With PET-OMAD-S (machine-learned potential), we obtain for Ag1 S2 Se1 Ta1 (Cmcm) a highest phonon frequency at q = 0 for the cell used in the calculation of 365.5 cm⁻¹ and an excess enthalpy over a mechanical mixture of Cmcm AgTaS3 and Cmcm AgTaSe3 of 21.50 meV/atom. Calculations on ordered Ba0.75Ca0.25 (P-6m2) with HSEsol yield a theoretical energy band gap of 0.00 eV. Calculations on PbRuTeO6 (P312) with PBEsol yield an elastic tensor component C44 of 41.07 GPa, a maximum local spin moment of 1.181 Bohr magnetons, a polycrystalline Poisson's ratio ν (Hill average) of 0.307, a polycrystalline P-wave velocity of 4.794 km/s, a vt (polycrystal) of 2.530 km/s and a Debye temperature from elastic wave velocities of 348.2 K. With r2SCAN, we obtain for Ga1 Sc1 Y1 (Pnma) an E_f of -0.56 eV per atom. With TM, we obtain for the Ag1 Al1 Cu1 Ti1 (110) surface (P4mm) (6.0 Å thick film) (remark: doubtful: it includes the strain energy of another functional's geometry) a specific surface energy of 1.88 J/m2. With HSEsol+SOC, we obtain for the Cs2 Pd1 Te2 (010) surface (Immm) (16.4 Å thick film) a theoretical minimum vertical band gap of 1.401 eV. Calculations on the Ge1 Li2 Pb1 Se4 (100) surface (I-42m) (3.4 Å thick film) with WC yield an electron affinity (EA) of 3.61 eV. Calculations on Ba1 Li2 S1 Se3 Si1 (Cm) with PBEsol yield a lattice constant a of 8.153 angstrom, a cell parameter along the b axis of 9.745 angstrom, a c-axis length of 6.247 angstrom, a volumetric mass density of 3.913 g/cm^3, an average nearest-neighbour interatomic distance of 2.424 angstrom and a lattice angle β of the conventional cell of 130.0 deg. With SevenNet-l3i5 (machine-learned potential), we obtain for the (010) surface of KCO2H (Cmcm) (10.2 Å film) a specific surface energy of 0.24 J/m2. Calculations on scheelite zirconium germanate with RPA@r²SCAN yield an E_f of -2.82 eV per atom. With PBEsol, we obtain for Cr_Fe in B4 Fe1 Mn3 (Pm) (substituted fraction x = 1/4) a substitutional energy of 0.24 eV. With HSE06, we obtain for the ordered Sn0.25Ge0.75 (001) surface (Cmcm) (H-passivated thin film, t = 4.2 Å) (remark: doubtful: it includes the strain energy of another functional's geometry) a surface formation energy with respect to the bulk and H2 molecules of 0.304 J/m2. With r2SCAN, we obtain for the Pt3 Rh1 (110) surface (P4/mmm) (5.8 Å thick film) an average nearest-neighbour interatomic distance of 2.694 angstrom, a film thickness measured between the outermost atomic centers of 3.817 angstrom and a shortest nearest-neighbor distance of 2.668 angstrom. With r2SCAN, we obtain for Ge substituting for Cu in Cu2Al3 (P-3m1) (1 in 12) a lattice constant a of 4.098 angstrom, a c-axis length of 5.150 angstrom, a ⟨dNN⟩ (dopant site, 11-fold coordination) of 2.838 angstrom and a ΔV_atom/V_atom of 2.955 %. Calculations on a neutral B interstitial in LiBa3Ta2O9 (P-3m1) (30-atom cell, from the pure elements) with SevenNet-0 (machine-learned potential) yield a formation enthalpy of -4.04 eV. Calculations on the Al1 Co2 Si1 (110) surface (P4/mmm) (7.6 Å thick film) with r2SCAN yield a specific surface energy of 2.11 J/m2. Calculations on Pd_Si (site 2 of 4) in SiO2 (silica) (P1) (substituted fraction x = 1/8) with PET-OMat-S (machine-learned potential) yield a substitutional energy of 10.15 eV. With HSE06, we obtain for P1 Pd1 Sr1 (P-6m2) (remark: doubtful: it includes the strain energy of another functional's geometry) an E_f of -1.11 eV per atom. Calculations on ordered PbS0.75Se0.25 (P21/m) with HSE06 yield a shortest nearest-neighbor distance of 2.957 angstrom. Calculations on Ba3CaTe4 (P2/c) with HSE12s+SOC yield a theoretical maximum bandgap in the neighbourhood of the Fermi energy of 1.951 eV and a theoretical HOMO-LUMO energy gap ΔEHL of 1.951 eV. With r²SCAN-L, we obtain for Hf_W in Co2 Cr1 W1 (P4/mmm) (substituted fraction x = 1/8) (remark: doubtful: it includes the strain energy of another functional's geometry) a substitutional energy of -0.14 eV. Calculations on a free-standing 2D crystal of In1 Sc1 Te3 (Cmc21) (layer count 2) with LDA yield an electron affinity (EA) of 4.92 eV. Calculations on Mg1 Ni4 Pt4 (I4/mmm) with PBEsol yield a polycrystalline P-wave velocity of 4.706 km/s, a vt (polycrystal) of 2.468 km/s and a Debye temperature from elastic wave velocities of 349.1 K. Calculations on As substituting for O in NiO (R-3m) (1 in 14) with HSE06 (remark: doubtful) yield a cell spin magnetic moment of 0.000 Bohr magnetons and a maximum local spin moment of 1.650 Bohr magnetons. Calculations on Pb_In in F6 In1 Sb1 (C2/m) (substituted fraction x = 1/4) with r2SCAN (remark: doubtful: the cells may differ in a second way, such as a distortion that only some of them made, so their differences needn't come from the stated change) yield a lattice constant a of 9.732 angstrom, a cell parameter along the b axis of 6.350 angstrom, a c-axis length of 5.548 angstrom and a ΔV_atom/V_atom of 0.692 %. With HSE06, we obtain for V_Ba⁰ in Ba2 Bi2 O2 Te3 (C2/m) (27-atom supercell, referenced to the pure elements) (remark: doubtful: it includes the strain energy of another functional's geometry) a formation enthalpy of 7.13 eV. Calculations on a neutral Sc interstitial in MgY3Sc3Se8 (R-3m) (30-atom cell) with r2SCAN yield a near-Fermi-level density of states (DOS, window half-width ≈ 0.4 eV) of 0.448 states/eV per atom. Calculations on Mg substituting for In (site 4 of 6) in In6PAs4Sb (P3m1) (1 in 18) with r2SCAN yield a lattice constant a of 4.332 angstrom, a c-axis length of 21.35 angstrom, a ⟨dNN⟩ (dopant site, 4-fold coordination) of 2.650 angstrom and a ΔV_atom/V_atom of -0.721 %. Calculations on the Ca1 Ga2 Ge1 Pd1 (100) surface (I4mm) (6.2 Å thick film) with r²SCAN+SOC yield a work function φ of 4.01 eV. Calculations on P substituting for O (next to 1 Zn) in Sr2ZnO3 (Immm) (1 in 15) with HSE06 yield a theoretical maximum bandgap in the neighbourhood of the Fermi energy of 1.463 eV, a theoretical HOMO-LUMO energy gap ΔEHL of 1.463 eV, a cell spin magnetic moment of 1 Bohr magnetons and a maximum local spin moment of 0.388 Bohr magnetons. With HSE12, we obtain for the Cd3 S1 Te3 Zn1 (11-20) surface (R3m) (8.8 Å thick film) a theoretical energy band gap of 2.54 eV. With PBEsol, we obtain for the (11-20) surface of LiCrSe2 (R-3m) (7.3 Å film) a maximum local spin moment of 2.937 Bohr magnetons.